Task: estimate the r2SCANh result for AsGa₄P₃ (P4̄3m).
Answer: mean atomic volume 20.7 Å³/atom

Q: What does HSE06 give for FMgNaS (Pnma)?
A: The theoretical minimum direct band gap is 4.22 eV.